| formula | system | method | remark | result |
|---|---|---|---|---|
| gaseous Pt(CO)2(OH2)⁺ | doublet, cation of: aquadicarbonylplatinum | ωB97X-D3(BJ) | a structure keeps a stray imaginary mode | shortest center-to-ligand Pt-C distance 1.909 Å; longest Pt–C distance from the central atom to a ligand 1.993 Å; centre-to-ligand Pt–O distance 2.155 Å; C–Pt–C valence angle 99 degrees; smallest angle subtended at platinum by its carbon and oxygen neighbours 101 degrees; largest ∠C–Pt–O 161 degrees |
| gaseous Pt(C2H4)(CO)3 | name: tricarbonyl(ethylene)platinum | ωB97X-D3(BJ) | - | shortest center-to-ligand Pt-C distance 1.949 Å; longest Pt–C distance from the central atom to a ligand 2.310 Å; min ∠C-Pt-C 108 degrees; largest ∠C–Pt–C 113 degrees; smallest C-Pt-C2H4 angle 101 degrees; largest C-Pt-C2H4 angle 111 degrees |
| gaseous PtMe(cod)⁻ | singlet, rearranged, anion of: (1,5-cyclooctadiene)(methyl)platinum | ωB97X-D3(BJ) | - | shortest Pt–C distance 2.068 Å |
| gaseous Pt(MeCp)Me3⁻ | doublet, rearranged, anion of: trimethyl(methylcyclopentadienyl)platinum | ωB97X-D3(BJ) | - | shortest Pt–C distance 2.064 Å |